Simulation summary

Compound & Symmetry & Case & Functional & Remark & Maximum zone-center phonon frequency (no LO-TO splitting) [cm^-1] \\
\hline
Li$_2$AuGa & #216 & pressure: 5 GPa & r2SCAN & without LO-TO splitting & 427 \\
ordered ZnSe$_{0.5}$Te$_{0.5}$ & #156 & - & LDA & without LO-TO splitting & 221 \\
In$_2$Ga$_3$AlP$_6$ & #156 & - & GFN1-xTB (tight binding) & without LO-TO splitting & 398 \\
Sc$_2$InGaS$_6$ & #164 & - & MACE-MPA-0+D3(BJ) (machine-learned potential) & without LO-TO splitting & 435 \\
ordered AgCl$_{0.5}$I$_{0.5}$ & #99 & - & MACE-MPA-0+D3(BJ) (machine-learned potential) & without LO-TO splitting & 163 \\
ordered Mg$_{0.5}$Zn$_{0.5}$Se & #166 & under uniaxial strain of +2% in the [0001] direction, other dimensions fixed & PET-OMat-S (machine-learned potential) & without LO-TO splitting & 247 \\
cubic perovskite CaNbO$_3$ & - & - & MACE-MPA-0 (machine-learned potential) & without LO-TO splitting & 586 \\
Al2InN3 & I4/mmm & on the lattice of Sc2InN3 & PET-OMat-S (machine-learned potential) & without LO-TO splitting & 585 \\